Calculated properties

| Compound | Case | Functional | Remark | Overall activation energy with desorption included, taken as the largest climb from any state to a later one [eV] |
|---|---|---|---|---|
| LaF₃(0001) | ligand transfer F* + Al(CH3)3 → CH3* + AlF(CH3)2, which hands CH3 to a top La atom (originally bonded to 9 F; already with 2 CH3 in place of as many F), simulation cell with a 1.33 nm² cross-section parallel to the surface | RPBE//r²SCAN+rVV10 | r2SCAN+rVV10 missed its lab check on barriers; a higher saddle may lie on the way; the barrier may be largely the molecule's release from another site; the ligand ends on another atom | 1.69 |